Computed values

Ga8GeNi13 in C2/m | PBE | formation energy -0.37 eV per atom
Al4TeSeS2 in P3m1 | optB88-vdW (remark: doubtful: it includes the strain energy of another functional's geometry) | formation energy -0.83 eV per atom
BFe2Hf4 in Fd-3m | PBE | formation energy -0.20 eV per atom
GaIn2O6Sc in R3 | PBE (remark: doubtful: it includes the strain energy of another functional's geometry) | formation energy -2.15 eV per atom
AsBIn4Sb4 in R-3m | r2SCAN | formation energy 0.21 eV per atom
N8Nb7Zr in P2/m | PET-OMat-S (machine-learned potential) | formation energy -1.04 eV per atom
Cu2S (copper(I) sulfide) in Cmcm | revPBE (remark: doubtful: it includes the strain energy of another functional's geometry) | formation energy -0.10 eV per atom [experiment: Cu2S (chalcocite, P21/c): formation enthalpy -80 kJ/mol, or -0.276 eV/atom (298 K)]
Ba3MnO4F in C2/c | PBE+U | formation energy -2.91 eV per atom
Hf2N7Ti3Zr2 in R3m | LDA | formation energy -2.16 eV per atom
La2MnO6Ti in Fm-3m | LDA | formation energy -3.28 eV per atom
N5TiZr4 in R-3m | SevenNet-l3i5 (machine-learned potential) | formation energy -1.70 eV per atom
Ag6GaSb in Pmm2 | optB88-vdW (remark: doubtful: it includes the strain energy of another functional's geometry) | formation energy 0.05 eV per atom
CrNa2O2 in Immm | PBE | formation energy -1.40 eV per atom
HfI2Sr in P-3m1 | PBE (remark: doubtful: it includes the strain energy of another functional's geometry) | formation energy -0.41 eV per atom
CaFe4Zr in F-43m | rev-vdW-DF2 (remark: doubtful: it includes the strain energy of another functional's geometry) | formation energy -0.02 eV per atom
Al2Sb7Sc5 in C2/m | r2SCAN | formation energy -0.71 eV per atom
Ba2ZnSb2 in Ibam | PBEsol | formation energy -0.89 eV per atom
InBN2 in Pmmn | rev-vdW-DF2 | formation energy -0.08 eV per atom
PtAg2Au3 in P4mm | LDA | formation energy 0.00 eV per atom
Na3SbS3 in R3c | PET-OMat-S+D3(BJ) (machine-learned potential) | formation energy -1.00 eV per atom
Ag2NiSn in Pm | PBE | formation energy 0.03 eV per atom
HfMg4O8Zr in C2/m | rVV10 (remark: doubtful: it includes the strain energy of another functional's geometry) | formation energy -3.17 eV per atom
NbO6Sr2Zr in P4/mmm, P4/mmm starting geometry | PBE | formation energy -3.05 eV per atom
orthorhombic yttrium nickelate perovskite | PBE+U | formation energy -2.52 eV per atom
Ru4GeSi3 in R3 | rSCAN | formation energy -0.54 eV per atom
As2Ga6P3Sb in Cm | PBEsol | formation energy -0.29 eV per atom
GaAl3P2As2 in R3m | PET-OMAD-S (machine-learned potential) | formation energy -0.46 eV per atom
O6Pb2SnTi in Pmm2 | TPSS (remark: doubtful: it includes the strain energy of another functional's geometry) | formation energy -1.90 eV per atom
Ti3MoSe8 in P-6m2 | rVV10 | formation energy -0.85 eV per atom
B4N3P in P3m1 | PET-MAD-S 1.6 (machine-learned potential) (remark: doubtful: it includes the strain energy of another functional's geometry) | formation energy -0.76 eV per atom
Ge3SiC in R3m | r2SCAN+rVV10 (remark: doubtful: it includes the strain energy of another functional's geometry) | formation energy 0.47 eV per atom
GeSiSn2 in P3m1 | LAK | formation energy 0.14 eV per atom